Calculated properties

We ran r²SCAN on a neutral Ta-on-W antisite (site 2 of 6) in TaNbW14 (space group Cmmm) (32-atom cell) and found that its DOS within ~0.4 eV of EF is 0.366 states/eV per atom.